T2-V5SiB2, r2SCAN-relaxed structure / LAK + Boltzmann transport with a constant relaxation time (remark: the same calculation in r2SCAN missed its lab check on Hall coefficients for a constant mean free path) / ordinary weak-field Hall coefficient at 295 K (negative if electron-like) (field along a) 4.34 ×10⁻¹⁰ m³/C / ordinary weak-field Hall coefficient at 295 K (negative if electron-like) (field along c) 7.88 ×10⁻¹⁰ m³/C / ordinary weak-field Hall coefficient at 295 K (negative if electron-like) (averaged over directions) 5.52 ×10⁻¹⁰ m³/C
beta-Si3N4, Si-site Re, spin-polarized, total moment 1 μB at charge state +2 and 2 μB at charge state +1 / DD-r2SCAN (remark: such values missed their lab check) / relaxation energy (charge +2, from the geometry of charge +1) 0.80 eV / Huang Rhys factor (charge +2, from the geometry of charge +1) 18 / effective phonon energy (charge +2, along the +2/+1 configuration coordinate) 37 meV / relaxation energy (charge +1, from the geometry of charge +2) 0.82 eV / Huang Rhys factor (charge +1, from the geometry of charge +2) 18 / effective phonon energy (charge +1, along the +2/+1 configuration coordinate) 38 meV